When NdAg₂Si₂ (space group I4/mmm, no. 139) is calculated with r2SCAN meta-GGA, the product of λ and the phonons' mean square energy is 121.9 meV² and the logarithmic mean energy of the phonons that couple in r2SCAN, with any correction for spin-orbit coupling is 17.7 meV.

When Ca₃Cu₄Zn₄ (space group I4̄3m, no. 217) is calculated with r2SCAN meta-GGA, the product of λ and the phonons' mean square energy is 56.3 meV² and the logarithmic mean energy of the phonons that couple in r2SCAN, with any correction for spin-orbit coupling is 12.2 meV.